- ordered Mg₀.₅Cd₀.₅Te in R3m, #160: r²SCAN+rVV10 rms atomic displacement of magnesium per Cartesian direction at 298 K 0.147 Å, rms atomic displacement of cadmium per Cartesian direction at 298 K 0.157 Å, rms atomic displacement of tellurium per Cartesian direction at 298 K 0.136 Å
- LiSiON in Pca21, at 600 K: DFT (r2SCAN) phonon frequency at 50% of cumulative κ_lat (grain size 100 nm) 145 cm⁻¹, phonon frequency at 90% of cumulative κ_lat (grain size 100 nm) 587 cm⁻¹
- BeSiAsP in I2₁2₁2₁, #24, absolute temperature 300 K: DFT (r2SCAN) median phonon mean free path for heat conduction 700 nm, median velocity of the phonons responsible for heat conduction 3.8 km s⁻¹, κ-weighted median phonon relaxation time 170 ps
- ThIr2 in Fd-3m: DFT (r2SCAN) (remark: has imaginary modes; without LO-TO splitting) ω_max(Γ) 206 cm⁻¹
- α-CaZn₂(PO₄)₂: DFT (r2SCAN) formation energy from the elements -2.5 eV/atom
- Ta₆Zn₇ in R3̄m, #166: DFT (r2SCAN) rms thermal displacement of Ta atoms parallel to c at 298 K 0.057 Å, rms displacement of Ta perpendicular to c at 298 K 0.059 Å, rms thermal displacement of Zn atoms parallel to c at 298 K 0.073 Å, rms displacement of Zn perpendicular to c at 298 K 0.067 Å
- PrPS₄ in I4₁/acd, #142: DFT (r2SCAN) (remark: without LO-TO splitting) ω_max(Γ) 591 cm⁻¹
- ordered SnSe₀.₂₅S₀.₇₅ in Pm, #6, electrons: r²SCAN + SOC (remark: The undoped crystal's own electrons and holes change the coefficient by 10 μV/K or more up to 10¹⁸ per cm³ at 900 K, and the second set's often at heavier doping and lower temperature too. Those values hang on the gap, and on giving electrons and holes the same relaxation time. r2SCAN usually makes a gap too narrow. HSE06 gives these bands a gap of 0.99 eV) highest power factor normalised by the relaxation time at 300 K 14 ×10¹⁰ W/(m K² s), highest power factor normalised by the relaxation time at 600 K 44 ×10¹⁰ W/(m K² s), highest power factor normalised by the relaxation time at 900 K 80 ×10¹⁰ W/(m K² s)